## NiHfGe2 [Pmn2_1], (100)-plane biaxial strain: +3%
WC results
N(E) within ~0.2 eV of EF: 0.444 states/eV per atom

## WMoHfN3 [Imm2], pressure: 5 GPa
hybrid DFT (HSE06) results
N(E) within ~0.2 eV of EF: 0.363 states/eV per atom

## Ag2HgMg3 [P4/mmm]
r2SCAN-L results
N(E) within ~0.2 eV of EF: 0.305 states/eV per atom

## TiSi [Pm-3m]
hybrid DFT (HSE06) results
N(E) within ~0.2 eV of EF: 0.956 states/eV per atom
average vF: 3.420 10⁵ m/s

## Nb2CaKO6 [Cmmm], sheared by +4.5% between the [010] and [001] axes
BEEF-vdW results
N(E) within ~0.2 eV of EF: 0.189 states/eV per atom

## AuPd2Sr4 [R-3m]
DFT-PBEsol results
N(E) within ~0.2 eV of EF: 0.567 states/eV per atom

## Ta2Au3 [I4/mmm]
WC results
N(E) within ~0.2 eV of EF: 0.596 states/eV per atom

## Al2Cu [P-3m1]
WC results
N(E) within ~0.2 eV of EF: 0.309 states/eV per atom

## Ag2PdSe [Cmcm], in the PdAg2S lattice
hybrid DFT (HSE06) results
N(E) within ~0.2 eV of EF: 0.084 states/eV per atom

## AgRbBr3 [I4/m]
hybrid DFT (HSE06) results
N(E) within ~0.2 eV of EF: 0.186 states/eV per atom

## PbCuHf [P6_3/mmc], in the HfCuSn lattice
hybrid DFT (HSE06) results
N(E) within ~0.2 eV of EF: 0.225 states/eV per atom

## Ru2CoNiAl4 [P4mm]
vdW-DF3-opt1 results
N(E) within ~0.2 eV of EF: 0.598 states/eV per atom

## CoAu7 [Fm-3m]
HSE03 results
remark: not the ground state
N(E) within ~0.2 eV of EF: 0.282 states/eV per atom
spin polarization near the Fermi level: -0.67 %
elastic stiffness c11: 166.4 GPa
elastic stiffness c12: 132.6 GPa
elastic stiffness c44: 43.43 GPa
largest local magnetic moment (spin contribution): 2.122 μB

## RuCoZr2Si2 [C2/m]
hybrid DFT (HSE06) results
N(E) within ~0.2 eV of EF: 0.324 states/eV per atom
Hill shear modulus: 117.0 GPa
VRH-averaged elastic modulus E: 292.8 GPa
ν_VRH: 0.251
polycrystalline longitudinal sound velocity: 6.970 km/s
shear sound speed (polycrystalline): 4.019 km/s

## SnTi3 [Pm-3m], in the Sc3Sn lattice
r2SCAN+SOC results
N(E) within ~0.2 eV of EF: 0.888 states/eV per atom
largest local magnetic moment (spin contribution): 1.252 μB
maximum on-site orbital magnetic moment (absolute value): 0.022 μB

## AlRu2MoN4 [P3m1]
v2-sregTM results
N(E) within ~0.2 eV of EF: 0.447 states/eV per atom